Ba3SrFe2O6 (C2) | r²SCAN | mean Fe-site bond distance (CN = 4): 1.958 angstrom
FeCl2 (P21) | rVV10 (remark: not the ground state) | mean Fe-site bond distance (CN = 4): 2.474 angstrom